Within HSE06, a nearest-neighbor Fe(Ga)–V(Ga) pair in wurtzite gallium(III) nitride in P6₃mc, hexagonal (lowest-energy configuration for each charge state) (remark: the spin is unsure; it may have changed its form; not checked against measurements) is found to have a ΔE_form (-2% biaxial strain, (001) plane, q = 0) of 73 meV.